{"formula": "reduced-density amorphous InGaZnO4 (ρ = 5.53 g cm⁻³)", "case": "Zn atom (bonded to 4 O; 3.44 Å from the defect) at interstitial H (charge -1; as H on metal; nearest metals Zn at 1.7 Å, In at 1.9 Å, Zn at 2.9 Å, In at 2.9 Å and In at 3.4 Å)", "xc": "HSE06 on r2SCAN geometries", "remark": "such values missed their lab check; a learned potential made the glass; usually not the lowest form at this charge", "nuclear quadrupole coupling constant C_Q of ⁶⁷Zn [MHz]": 28.6}